Calculations on triclinic InNaRbI6 [P1] with r2SCAN+rVV10 yield a calculated VBM–CBM gap of 0.00 eV.